DFT results

TaMo4 (I4/m) / hybrid DFT (HSE06) / average volume per atom 16 Å³ per atom
monoclinic Mg2HgSeTe2 (Cm) / DFT (r2SCAN) / softest optical mode frequency at q = 0 (negative if unstable) 33.02 1/cm
tetragonal LuSbO4 (I41/a) / DFT-PBEsol (remark: doubtful: the cell is unstable against strain in DFT) / C11 285.0 GPa / C12 137.9 GPa / C13 77.18 GPa / C33 231.6 GPa / C44 25.91 GPa
tetragonal MoRu2Si (P4/mmm) / SCAN+rVV10 / DOS near EF (about ±0.2 eV) 0.511 states/eV per atom / average vF 5.681 10⁵ m/s
trigonal CdZn5S5Se (P3m1) / optB86b-vdW / reciprocal of the direction-averaged inverse hole effective mass 0.408 m_0
trigonal TlCdRhBr6 (P312) / DFT (r2SCAN) / electron effective mass m* 0.95 m_0
B3PAsSb (P3m1), -0.75% biaxial strain in the (0001) plane / hybrid DFT (HSE06) / calculated band-gap energy 1.0 eV
trigonal Al2BP3 (P3m1), +1% uniaxial strain along [0001] / DD-RSH-CAM / calculated smallest direct gap 2.049 eV
tetragonal ZrSi4C5 (I-4) / HSEsol / average volume per atom 11 Å³ per atom
tetragonal WPd2Ag (P4/mmm), +0.75% biaxial strain in the (001) plane / EAM (force field) / softest optical mode frequency at q = 0 (negative if unstable) 71.94 1/cm
hexagonal Cd4Pd2GaAl (P-6m2) / SevenNet-l3i5 (machine-learned potential) / bulk modulus K 83 GPa
ZrGaAl2 (I4/mmm) / vdW-DF3-opt1 / C13 44.09 GPa / C33 204.2 GPa / C44 83.92 GPa / isotropic Poisson ratio (VRH) 0.198 / longitudinal wave speed cL in a polycrystal 6.460 km/s / polycrystalline shear wave velocity 3.963 km/s